Computed values

Within MACE-MPA-0 (machine-learned potential), P substituting for As (site 3 of 5) in In4Al4As5Sb3 (space group Cm) (1 in 10) is found to have a substitution energy of -0.07 eV.

Within PBEsol, the point defect Li_{Ag} (site 1 of 3) in Sr₂Ag₄SnGe₃ (space group C222) (on 1 of 12 sublattice sites) is found to have a substitution energy of -0.26 eV.

Within SCAN+rVV10, the point defect Te_{Sb} in In₄AlP₃Sb₂ (space group I4̄m2) (on 1 of 6 sublattice sites) (remark: doubtful: it includes the strain energy of another functional's geometry) is found to have a substitution energy of 0.45 eV.

Within r2SCAN, the point defect Mn_{Sb} in LaYSbTe (space group R3m) (on 1 of 7 sublattice sites) is found to have a substitution energy of 5.01 eV.

Within r2SCAN+D3(BJ), Mo substituting for Cd in CdCN2 (space group R-3m) (1 in 8) is found to have a substitution energy of 1.71 eV.

Si substituting for Al (12-fold site) in Ti6Ni7Al16 (space group Fm-3m) (1 in 16) was studied in HSE06, where its substitution energy equals -0.37 eV.

Within r2SCAN+rVV10, the point defect S_{Cl} in Rb₂KRhCl₆ (space group P3̄m1) (on 1 of 18 sublattice sites) is found to have a substitution energy of 2.33 eV.

Within HSE06, Fe substituting for Si in Ni3Si (space group Pm-3m) (1 in 8) (remark: doubtful) is found to have a substitution energy of -0.40 eV.

Within r2SCAN-L, Hf substituting for Y (18-fold site) in YPd3AuB (space group P6/mmm) (1 in 6) (remark: doubtful: it includes the strain energy of another functional's geometry) is found to have a substitution energy of 1.77 eV.

The point defect Si_{Se} (site 2 of 2) in NbSe₂ (space group P6₃/mmc) (on 1 of 32 sublattice sites) was studied in SevenNet-0 (machine-learned potential) (remark: doubtful: it includes the strain energy of another functional's geometry), where its substitution energy equals 2.36 eV.

Within vdW-DF-C09, the point defect Ni_{Cd} in zincblende CdTe (on 1 of 16 sublattice sites) (remark: doubtful: it includes the strain energy of another functional's geometry) is found to have a substitution energy of 1.84 eV.

Within PBEsol, the point defect Pb_{In} in InAlSb₂ (space group R3m) (in-plane biaxial strain of -1%, (0001) orientation (pseudocubic {111}), 1-in-7 substitution) (remark: doubtful) is found to have a substitution energy of 0.82 eV.